First-principles data

formula	space group	functional	DD-r2SCANH minimum direct gap minus fundamental gap [eV]
scheelite-type BaMoO4	I41/a	DD-r²SCANH with spin-orbit coupling	0.00
BaMg2Sb2	I4/mmm	DD-r²SCANH with spin-orbit coupling	0.23
AgInSi2As4	I-4	DD-r²SCANH with spin-orbit coupling	0.00
SrCdSbF	P4/nmm	DD-r²SCANH with spin-orbit coupling	0.00